{"formula": "gaseous Et2S2", "case": "name: diethyl disulfide", "xc": "ωB97X-D3(BJ)", "zero point energy (ZPE) [eV]": 3.703}
{"formula": "gas-phase reaction RhCp(C4H6) → RhCp + butadiene", "case": "C4H6: butadiene", "xc": "a collision-limit estimate on PBE0-D3(BJ)", "remark": "not checked against measurements", "maximum possible log10 k∞ at 200 °C, k∞ in s⁻¹": -15.5, "maximum possible log10 k∞ at 300 °C, k∞ in s⁻¹": -9.2, "maximum possible log10 k∞ at 400 °C, k∞ in s⁻¹": -4.9}
{"formula": "Si-Cl bond scission by HF in the halogen-etched Si model cluster Si(SiH3)3-Cl in water", "case": "3 additional explicit water molecules, 1 M etchant, associative mechanism", "xc": "r2SCAN-D4/SMD//B3LYP-D4", "remark": "this method missed its lab check; the change with temperature is unreliable; rough, as its top isn't a saddle; a lower path may exist", "log10 k (Eyring, per bond, k in s⁻¹, 80 °C, 1 M etchant)": 2.1}
{"formula": "iridium", "sg": "Fm-3m, #225", "case": "Al solute–vacancy exchange jump into a neighboring Ir site, 2.72 Å hop along (0, 0.5, 0.5) in fractional coordinates", "xc": "r2SCAN + a wind-force scattering model", "remark": "this method missed its lab check; its sign is often wrong in transition metals", "wind effective charge–resistivity product K for current along the hop direction (negative if the atom is pushed with the electrons) [micro-ohm cm]": 48}